| Crystal | Symmetry | Functional | Result | experiment |
|---|---|---|---|---|
| Ag2BaSiS4 | I-42m | r2SCAN | heat of formation -1.07 eV/atom | - |
| Cs6PtSeI2 | P4mm | HSE06 | calculated Eg 2.19 eV | - |
| VCl2·2H2O | P21 | r2SCAN+rVV10 | largest local moment 2.18 μ_B; volume magnetization μ0M 0.00 T; ferromagnetic stabilization energy relative to the lowest competing magnetic order -142 meV per magnetic atom | - |
| WB2PS3 | P-3m1 | HSE06 | calculated Eg 0.84 eV | - |
| CsCl-type lead selenide | - | r2SCAN+rVV10 | heat of formation -0.43 eV/atom | PbSe (Fm-3m): formation enthalpy -102.9 kJ/mol (298 K) |
| Na2CuP | Cmcm | PBE | net magnetic moment μ 0.00 μB/atom | - |
| LiEuF3 | R-3c | PBEsol with Hubbard-I f levels | DFT+Hubbard-I bandgap, when zero or bounded by a 4f state 3.4 eV | - |
| MnS3 | P21/m | PBE | heat of formation -0.34 eV/atom | - |